DFT results

KSeO4 in #2, +2.25% uniaxial strain along [100], other dimensions held | DSH | calculated band gap: 9.16 eV
GeSi8C in R3m, on the lattice of SnSi8C | PBEsol | calculated band gap: 0.00 eV
FeCo3Pt3 in #8, on the lattice of FeCo3Ni3 | HSE06 | calculated band gap: 0.00 eV
TaVPd in #99, at 1.5 GPa | SG4 | calculated band gap: 0.00 eV
Sr2CaBr6 in #12 | GLLB-SC | calculated band gap: 7.73 eV
ZrS2 in P63mc, +1% biaxial strain in the (0001) plane, other dimensions held | r2SCAN+D3(BJ) | calculated band gap: 1.33 eV [experiment: unstrained ZrS2 (P-3m1): band gap = 1.82 eV]
LaLiCdAs2 in #156, +0.75% biaxial strain in the (0001) plane | PBEsol | calculated band gap: 0.86 eV
PdPt2AgO6 in #65, +2.4% biaxial strain in the (001) plane, other dimensions held | WC | calculated band gap: 0.00 eV
Rb2SiH6 in #225, -1% biaxial strain in the (111) plane | HSE06 | calculated band gap: 3.18 eV
Sc3ZrPd2 in #123 | HSE06 | calculated band gap: 0.00 eV
VRuFeIn in #216, on the lattice of TaRuFeIn | PBEsol | calculated band gap: 0.00 eV
CaPdO3 in P63mc, on the lattice of CaNiO3 | r2SCAN | calculated band gap: 1.41 eV